Calculations on an isolated slab with 5 metal-atom layers built from bulk ferroelectric Pca21 ZrO₂ in the (111) orientation (polar axis c, with 1 × (3 O replaced by 2 N) on each face per 46 Å² cell) with one-shot HSE06 on r²SCAN+rVV10 orbitals and geometries (remark: not checked against measurements; the k-mesh can miss a band edge) yield a bulk-based EA of the positively polarized surface of 1.12 eV.
With one-shot HSE06 on r²SCAN+rVV10 orbitals and geometries, we obtain for a free-standing (110) film of 6 cation layers cut from rutile (P42/mnm) TiO2 (2×1 cell, bare, doped with 1 Al for Ti and 1 interstitial H per 38 Å² cell, dopants in the middle layers) (remark: not checked against measurements; one-shot gaps come out too wide in this compound; the k-mesh can miss a band edge) a χ (face with higher E_vac) of 4.59 eV, an E_vac − E_CBM on the side where the vacuum level is lower of 4.39 eV and a theoretical Eg (counting any surface states) of 3.8 eV.